1. Sc3AlO6 (No. 8), uniaxial strain ε = +1.6% along [010]: PBE energy relative to the unstrained cell 2.157 meV/atom, uniaxial stress, positive in tension 3.944 GPa
2. NaCrO2 (No. 12), (001) plane strained biaxially by -1.5%: PET-OMat-S (machine-learned potential) (remark: doubtful) energy relative to the unstrained cell 4.842 meV/atom, mean in-plane stress, positive in tension -4.882 GPa
3. Ni2GeSi (No. 25), +3% [100] uniaxial strain, lateral dimensions fixed: MACE-MPA-0 (machine-learned potential) (remark: doubtful) energy relative to the unstrained cell 5.567 meV/atom, uniaxial stress, positive in tension 4.666 GPa
4. beta-TaNO, uniaxial strain ε = -0.75% along [100]: PET-MAD-S 1.6 (machine-learned potential) energy relative to the unstrained cell 0.664 meV/atom, uniaxial stress, positive in tension -2.617 GPa
5. HfPtS4 (No. 10), (100) plane strained biaxially by +1.6%: PET-OMat-S+D3(BJ) (machine-learned potential) energy relative to the unstrained cell 4.560 meV/atom, mean in-plane stress, positive in tension 2.157 GPa
6. Ag6InSn (P4/mmm), +3% biaxial strain in the (001) plane: PET-OMat-S (machine-learned potential) energy relative to the unstrained cell 1.947 meV/atom, mean in-plane stress, positive in tension 0.467 GPa
7. Cd2HfTiO6 (No. 146), (0001) plane strained biaxially by +1%: PET-OMat-S (machine-learned potential) energy relative to the unstrained cell 2.396 meV/atom, mean in-plane stress, positive in tension 3.061 GPa
8. GaAl7As8 (No. 115), (001) plane strained biaxially by +2%: GFN1-xTB (tight binding) energy relative to the unstrained cell 3.949 meV/atom, mean in-plane stress, positive in tension 1.401 GPa
9. Ga5P2As2Sb (No. 160), (10-10) biaxial strain, ε∥ = -2.4%, ε⊥ = 0: PET-MAD-S 1.6+D3(BJ) (machine-learned potential) energy relative to the unstrained cell 14.15 meV/atom, mean in-plane stress, positive in tension -4.462 GPa
10. CoAg (No. 187), uniaxial strain ε = -2.4% along [11-20]: SevenNet-0 (machine-learned potential) energy relative to the unstrained cell 4.545 meV/atom, uniaxial stress, positive in tension -4.448 GPa
11. NiCu (No. 141), (001) biaxial strain, ε∥ = +2.25%, ε⊥ = 0: WC (remark: doubtful: it includes the strain energy of another functional's geometry) energy relative to the unstrained cell 30.71 meV/atom
12. Ta3S2 (Aem2), +1.5% biaxial strain in the (100) plane: PBE energy relative to the unstrained cell 5.842 meV/atom, mean in-plane stress, positive in tension 3.228 GPa